First-principles data

hexagonal Zr<sub>4</sub>Al<sub>3</sub> in P6/mmm, Vac<sub>Zr</sub> | DFT (r2SCAN) (remark: this method missed its lab check on diffusion in compounds; uses lower magnetic states in which it wasn't relaxed) | effective formation energy at 300 °C and exact stoichiometry 2.32 eV
amorphous In-Ga-Zn oxide (In:Ga:Zn = 1:4:1), O atom (neighbours Ga at 1.82 Å (which has 4 O), Ga at 1.89 Å (4 O), Zn at 2.01 Å (5 O); 3.13 Å from the defect) at an O vacancy holding one H (charge +1; as H on metal; the missing O was bonded to 3 Ga; nearest metals Ga at 1.8 Å, Ga at 2.3 Å, Ga at 2.8 Å, Ga at 3.0 Å and Ga at 3.1 Å) | r²SCAN ΔSCF (remark: not checked against measurements; a learned potential made the glass; without the cell's charged background, about 0.2 eV higher per unit of positive charge) | O 1s binding energy relative to the average for oxygen in the defect-free film -0.26 eV